Simulation summary

DFT (r2SCAN) gives wurtzite GaN doped with 25% Lu on the cation sites (unstressed, one Ga36Lu12N48 SQS, uniform polarity inversion across the flat-layer hexagonal state) (remark: the same calculation in r2SCAN+rVV10 missed its lab check; real films switch at far lower fields) an intrinsic coercive field from the path's steepest slope (forward) of 27.9 MV/cm and an intrinsic coercive field from the path's steepest slope (backward) of 26.6 MV/cm.
r²SCAN+rVV10 predicts that wurtzite GaN doped with 50% Y on the cation sites (unstressed, one Ga24Y24N48 SQS, uniform polarity inversion across the flat-layer hexagonal state) (remark: this method missed its lab check; real films switch at far lower fields) has an intrinsic coercive field from the path's steepest slope (forward) of 14.7 MV/cm and an intrinsic coercive field from the path's steepest slope (backward) of 14.4 MV/cm.
r²SCAN+rVV10 predicts that wurtzite AlN with In on 16.7% of the cation sites ((0001) film at -1% biaxial strain, one quasi-random Al40In8N48 cell, uniform polarization reversal through the layered hexagonal structure) (remark: this method missed its lab check; real films switch at far lower fields) has an intrinsic coercive field from the path's steepest slope (forward) of 46.1 MV/cm and an intrinsic coercive field from the path's steepest slope (backward) of 45.8 MV/cm.
r²SCAN+rVV10 predicts that Al-doped polar orthorhombic HfO2 (Pca2₁) with Al on 6.25% of cation sites and charge-compensating vacancies on 1.56% of O sites ((001) film with εxx = εyy = -2% in the film plane, one Hf30Al2O63 SQS supercell, all polar units switched together via the tetragonal phase) (remark: this method missed its lab check; real films switch at far lower fields) has an intrinsic coercive field from the path's steepest slope (forward) of 11.6 MV/cm and an intrinsic coercive field from the path's steepest slope (backward) of 10.0 MV/cm.
DFT (r2SCAN) predicts that Ti-alloyed polar Pca2₁ ZrO2 with Ti on 6.25% of cation sites ((111)-oriented film at +2% epitaxial strain, biaxial, one Zr30Ti2O64 special quasirandom structure, uniform switching in which polar layers become spacers and vice versa) (remark: the same calculation in r2SCAN+rVV10 missed its lab check; real films switch at far lower fields) has an intrinsic coercive field from the path's steepest slope (forward) of 5.5 MV/cm and an intrinsic coercive field from the path's steepest slope (backward) of 5.4 MV/cm.
r²SCAN+rVV10 gives Al-doped polar orthorhombic (Pca2_1) Hf0.5Zr0.5O2 with Al on 6.25% of cation sites, compensating vacancies on 1.56% and uncompensated vacancies on 3.12% of the O sites (zero stress, single Hf15Zr15Al2O61 SQS, homogeneous polarization switching via Pbcm, O ions crossing the cation planes) (remark: this method missed its lab check; real films switch at far lower fields) an intrinsic coercive field from the path's steepest slope (forward) of 18.2 MV/cm and an intrinsic coercive field from the path's steepest slope (backward) of 13.8 MV/cm.
DFT (r2SCAN) predicts that Ni-doped polar orthorhombic HfO2 (Pca2₁) with Ni on 6.25% of cation sites and charge-compensating vacancies on 3.12% of O sites (unstressed, a single quasi-random Hf30Ni2O62 supercell, uniform P reversal in which polar and spacer layers trade places) (remark: the same calculation in r2SCAN+rVV10 missed its lab check; another path to the same state is lower; real films switch at far lower fields) has an intrinsic coercive field from the path's steepest slope (forward) of 15.9 MV/cm and an intrinsic coercive field from the path's steepest slope (backward) of 13.2 MV/cm.
r²SCAN+rVV10 predicts that Ce-alloyed polar Pca2₁ ZrO2 with Ce on 6.25% of cation sites (film orientation (111), biaxial strain +3%, one Zr30Ce2O64 SQS, switching path: uniform, via Pbcm, oxygen through the cation planes) (remark: this method missed its lab check; real films switch at far lower fields) has an intrinsic coercive field from the path's steepest slope (forward) of 14.4 MV/cm and an intrinsic coercive field from the path's steepest slope (backward) of 14.8 MV/cm.
DFT (LDA) predicts that Ca-doped polar orthorhombic HfO2 (Pca2₁) with Ca on 3.12% of cation sites and charge-compensating vacancies on 1.56% of O sites (film orientation (001), biaxial strain -3%, one Hf31CaO63 SQS, switching path: uniform, via Pbcm, oxygen through the cation planes) (remark: the same calculation in r2SCAN+rVV10 missed its lab check; real films switch at far lower fields) has an intrinsic coercive field from the path's steepest slope (forward) of 23.3 MV/cm and an intrinsic coercive field from the path's steepest slope (backward) of 21.6 MV/cm.
DFT-PBEsol predicts that Sc-doped polar orthorhombic ZrO2 (Pca2₁) with Sc on 6.25% of cation sites and charge-compensating vacancies on 1.56% of O sites ((001)-oriented film at -3% epitaxial strain, biaxial, one Zr30Sc2O63 special quasirandom structure, uniform switching in which polar layers become spacers and vice versa) (remark: the same calculation in r2SCAN+rVV10 missed its lab check; real films switch at far lower fields) has an intrinsic coercive field from the path's steepest slope (forward) of 10.3 MV/cm and an intrinsic coercive field from the path's steepest slope (backward) of 8.5 MV/cm.
DFT-PBEsol predicts that polar orthorhombic (Pca21) ZrO2 with Ce on 12.5% of the cation sites, with the dopants filling adjacent cation planes in turn, normal to the polar phase's c axis (stress-free, Zr28Ce4O64 cell, uniform polarization reversal with oxygen crossing the cation planes, through Pbcm) (remark: the same calculation in r2SCAN+rVV10 missed its lab check; real films switch at far lower fields) has an intrinsic coercive field from the path's steepest slope (forward) of 13.5 MV/cm and an intrinsic coercive field from the path's steepest slope (backward) of 13.5 MV/cm.
r²SCAN+rVV10 gives polar orthorhombic (Pca21) HfO2 ((011) film at -2% biaxial strain, uniform polarization reversal with oxygen crossing the cation planes, through Pbcm) (remark: this method missed its lab check; real films switch at far lower fields) an intrinsic coercive field from the path's steepest slope (forward) of 17.6 MV/cm and an intrinsic coercive field from the path's steepest slope (backward) of 17.6 MV/cm.
r²SCAN+rVV10 predicts that Mg-doped polar orthorhombic Hf0.5Zr0.5O2 (Pca2₁) with Mg on 3.12% of cation sites and charge-compensating vacancies on 1.56% of O sites (film orientation (111), biaxial strain +1%, one Zr16Hf15MgO63 SQS, switching path: uniform, via Pbcm, oxygen through the cation planes) (remark: this method missed its lab check; real films switch at far lower fields) has an intrinsic coercive field from the path's steepest slope (forward) of 16.5 MV/cm and an intrinsic coercive field from the path's steepest slope (backward) of 15.8 MV/cm.
DFT-PBEsol predicts that wurtzite AlN doped with 16.7% Sc on the cation sites ((0001)-oriented film at 0% epitaxial strain, biaxial, one Al40Sc8N48 special quasirandom structure, uniform switching through the hexagonal layered (h-BN-type) phase) (remark: the same calculation in r2SCAN+rVV10 missed its lab check; real films switch at far lower fields) has an intrinsic coercive field from the path's steepest slope (forward) of 27.2 MV/cm and an intrinsic coercive field from the path's steepest slope (backward) of 27.3 MV/cm.
DFT-PBEsol predicts that Bi-doped polar orthorhombic ZrO2 (Pca2₁) with Bi on 6.25% of cation sites and charge-compensating vacancies on 1.56% of O sites (unstressed, a single quasi-random Zr30Bi2O63 supercell, uniform P reversal in which polar and spacer layers trade places) (remark: the same calculation in r2SCAN+rVV10 missed its lab check; real films switch at far lower fields) has an intrinsic coercive field from the path's steepest slope (forward) of 9.6 MV/cm and an intrinsic coercive field from the path's steepest slope (backward) of 4.2 MV/cm.
r²SCAN+rVV10 predicts that wurtzite AlN doped with 8.33% Gd on the cation sites ((0001)-oriented film at -3% epitaxial strain, biaxial, one Al44Gd4N48 special quasirandom structure, uniform switching through the hexagonal layered (h-BN-type) phase) (remark: this method missed its lab check; real films switch at far lower fields) has an intrinsic coercive field from the path's steepest slope (forward) of 60.3 MV/cm and an intrinsic coercive field from the path's steepest slope (backward) of 60.9 MV/cm.
DFT (r2SCAN) gives polar Pca2₁ ZrO2 with cation-site Ta and anion-site N fractions of 12.5% and 6.25% respectively (no applied stress, one quasirandom Zr28Ta4O60N4 supercell, single-domain homogeneous reversal by way of the T phase (P4_2/nmc)) (remark: the same calculation in r2SCAN+rVV10 missed its lab check; real films switch at far lower fields) an intrinsic coercive field from the path's steepest slope (forward) of 7.3 MV/cm and an intrinsic coercive field from the path's steepest slope (backward) of 11.7 MV/cm.
DFT (LDA) predicts that polar orthorhombic (Pca21) Hf0.5Zr0.5O2 with Ga on 12.5% of the cation sites and Nb on 12.5% of the cation sites (stress-free, one quasi-random Hf12Zr12Ga4Nb4O64 cell, uniform polarization reversal through the tetragonal structure) (remark: the same calculation in r2SCAN+rVV10 missed its lab check; the tetragonal structure is distorted; real films switch at far lower fields) has an intrinsic coercive field from the path's steepest slope (forward) of 6.8 MV/cm and an intrinsic coercive field from the path's steepest slope (backward) of 10.2 MV/cm.
r²SCAN+rVV10 predicts that polar orthorhombic (Pca21) ZrO2 with Ti on 18.8% of the cation sites (stress-free, one quasi-random Zr26Ti6O64 cell, uniform polarization reversal with the polar and spacer layers swapping roles) (remark: this method missed its lab check; another path to the same state is lower; real films switch at far lower fields) has an intrinsic coercive field from the path's steepest slope (forward) of 7.8 MV/cm and an intrinsic coercive field from the path's steepest slope (backward) of 11.1 MV/cm.
DFT-PBEsol gives polar orthorhombic (Pca21) HfO2 with Gd on 3.12% of the cation sites and Ta on 3.12% of the cation sites (stress-free, one quasi-random Hf30GdTaO64 cell, uniform polarization reversal with the polar and spacer layers swapping roles) (remark: the same calculation in r2SCAN+rVV10 missed its lab check; another path to the same state is lower; real films switch at far lower fields) an intrinsic coercive field from the path's steepest slope (forward) of 15.1 MV/cm and an intrinsic coercive field from the path's steepest slope (backward) of 15.7 MV/cm.
DFT (LDA) gives Ca-doped polar orthorhombic ZrO2 (Pca2₁) with Ca on 3.12% of cation sites and charge-compensating vacancies on 1.56% of O sites ((111) film with εxx = εyy = -2% in the film plane, one Zr31CaO63 SQS supercell, all polar units switched together via the tetragonal phase) (remark: the same calculation in r2SCAN+rVV10 missed its lab check; real films switch at far lower fields) an intrinsic coercive field from the path's steepest slope (forward) of 9.3 MV/cm and an intrinsic coercive field from the path's steepest slope (backward) of 8.6 MV/cm.
DFT-PBEsol predicts that wurtzite Al0.75Sc0.25N doped with 16.7% La on the cation sites ((0001)-oriented film at +2% epitaxial strain, biaxial, one Al28Sc12La8N48 special quasirandom structure, uniform switching through the hexagonal layered (h-BN-type) phase) (remark: the same calculation in r2SCAN+rVV10 missed its lab check; real films switch at far lower fields) has an intrinsic coercive field from the path's steepest slope (forward) of 17.5 MV/cm and an intrinsic coercive field from the path's steepest slope (backward) of 18.6 MV/cm.
DFT (LDA) gives Y-doped polar orthorhombic ZrO2 (Pca2₁) with Y on 6.25% of cation sites and charge-compensating vacancies on 1.56% of O sites ((111)-oriented film at -1% epitaxial strain, biaxial, one Zr30Y2O63 special quasirandom structure, uniform switching in which polar layers become spacers and vice versa) (remark: the same calculation in r2SCAN+rVV10 missed its lab check; real films switch at far lower fields) an intrinsic coercive field from the path's steepest slope (forward) of 9.2 MV/cm and an intrinsic coercive field from the path's steepest slope (backward) of 7.2 MV/cm.
DFT (r2SCAN) predicts that HfO2:Zr in the polar orthorhombic phase at 50% cation substitution, the dopants filling adjacent (100) cation planes in turn (uniform P → −P switching, O through the cation planes via Pbcm, unstressed Hf16Zr16O64 cell) (remark: the same calculation in r2SCAN+rVV10 missed its lab check; real films switch at far lower fields) has an intrinsic coercive field from the path's steepest slope (forward) of 16.4 MV/cm and an intrinsic coercive field from the path's steepest slope (backward) of 16.4 MV/cm.